First-principles data

| Formula | Case | Functional | Remark | Result |
|---|---|---|---|---|
| V_C near the 4H-SiC/SiO2 interface, SiO2 on both polar faces | 5.8 Å into the 4H-SiC from interface 2, the C face, (000-1), of 4H-SiC against SiO2, at a site bonded to 4 Si | hybrid DFT (HSE06) | one site in one model | spin-only total magnetic moment of the supercell, charge state +1 1 μB; smallest Si-Si interatomic distance across the vacant site (charge state +1) 3.02 Å; maximum on-site spin moment from Hirshfeld partitioning, on Si, charge state +1 0.21 μB |
| interstitial O near the interface of amorphous SiO2 on amorphous InGaZnO4 | 3.0 Å into the amorphous InGaZnO4 from interface 2, bonded to 1 In + 1 O at charge +1, bonded to 3 In at charge -2 | hybrid DFT (HSE06) | one site in one model; its depth differs with its charge | spin-only total magnetic moment of the supercell, charge state -2 0.00 μB; shortest bond length of the O atom, to In, charge state -2 2.028 Å; intrinsic atomic orbital (IAO) partial charge of O in charge state -2 -0.84 e |
| V_O–N complex near the a-Al2O3/a-InGa3Zn2O8 interface | 1.1 Å into the amorphous InGa3Zn2O8 from interface 1 | hybrid DFT (HSE06) | one site in one model | spin-only total magnetic moment of the supercell, charge state 0 1 μB; shortest bond length of the N atom, to Ga, charge state 0 1.919 Å; intrinsic atomic orbital (IAO) partial charge of N in charge state 0 -0.60 e; maximum on-site spin moment from Hirshfeld partitioning, on N, charge state 0 0.78 μB |
| a Si dangling bond (backed by two O and one Si) with added F near the interface of SiO2 on Si(110) | 1.4 Å into the amorphous SiO2 from interface 1 | hybrid DFT (HSE06) | one site in one model | spin-only total magnetic moment of the supercell, charge state 0 0.00 μB; shortest bond length of the F atom, to Si, charge state 0 1.588 Å; intrinsic atomic orbital (IAO) partial charge of F in charge state 0 -0.54 e |
| an adatom of B on free-standing monolayer 2H-MoS2 | - | hybrid DFT (HSE06) | the same atoms are lower as another defect; such sites, shapes and spins missed their lab check | net spin magnetic moment (q = +2) 1 μB; nearest-neighbour B–S distance in charge state +2 1.86 Å; h_B above the outer atomic plane (q = +2) 0.49 Å; atomic charge of B by Bader partitioning, total charge +2 1.25 e; net spin magnetic moment (q = +1) 0.0 μB; nearest-neighbour B–S distance in charge state +1 1.85 Å |
| interstitial H atom in the vicinity of the a-Al2O3/a-InGaZn4O7 interface | 2.1 Å into the amorphous InGaZn4O7 from interface 2, bonded to 1 O at charge +1, bonded to 1 O at charge -1 | hybrid DFT (HSE06) | one site in one model | spin-only total magnetic moment of the supercell, charge state +1 0.00 μB; shortest bond length of the H atom, to O, charge state +1 0.964 Å; intrinsic atomic orbital (IAO) partial charge of H in charge state +1 0.35 e |
| interstitial H near the interface of amorphous HfO2 on amorphous SiO2 | 5.5 Å into the amorphous HfO2 from interface 2, bonded to 1 O at charge +2, bonded to 3 Hf at charge -1 | hybrid DFT (HSE06) | one site in one model | spin-only total magnetic moment of the supercell, charge state +1 0.00 μB; shortest bond length of the H atom, to O, charge state +1 0.991 Å; intrinsic atomic orbital (IAO) partial charge of H in charge state +1 0.37 e |
| V_O–S complex near the a-Al2O3/a-InGaZnO4 interface | 2.4 Å into the amorphous InGaZnO4 from interface 1 | hybrid DFT (HSE06) | one site in one model | spin-only total magnetic moment of the supercell, charge state +4 0.00 μB; shortest bond length of the S atom, to O, charge state +4 1.498 Å; intrinsic atomic orbital (IAO) partial charge of S in charge state +4 1.09 e |
| Ni adatom defect on a suspended 1T-PtS2 monolayer | - | hybrid DFT (HSE06) | the same atoms are lower as another defect; the spin is unsure; may be a broken-symmetry spin state; such sites, shapes and spins missed their lab check | net spin magnetic moment (q = 0) 0.0 μB |
| single NO molecule on a free-standing nanoporous h-BN monolayer (one N and its three nearest neighbours removed, 6 pore-edge atoms substituted by O) | in its physisorption well on the way out | rev-vdW-DF2 on r2SCAN+rVV10 geometries | - | M_tot (spin) 1 μB |
| interstitial H near the interface of amorphous Al2O3 on amorphous In3GaZn2O8 | 3.2 Å into the amorphous Al2O3 from interface 1, bonded to 1 O at charge +1, bonded to 3 Al at charge -1 | hybrid DFT (HSE06) | one site in one model | spin-only total magnetic moment of the supercell, charge state +1 0.00 μB; shortest bond length of the H atom, to O, charge state +1 0.970 Å; intrinsic atomic orbital (IAO) partial charge of H in charge state +1 0.41 e |
| P on In's site near the interface of Al2O3 on In-terminated InP(001) | 0.9 Å into the InP from interface 1, the upper cation-terminated (001) face of InP against Al2O3, at a site bonded to 3 O + 2 P | hybrid DFT (HSE06) | one site in one model | spin-only total magnetic moment of the supercell, charge state -1 1 μB; shortest bond length of the P atom, to O, charge state -1 1.666 Å; intrinsic atomic orbital (IAO) partial charge of P in charge state -1 0.56 e; maximum on-site spin moment from Hirshfeld partitioning, on P, charge state -1 0.59 μB |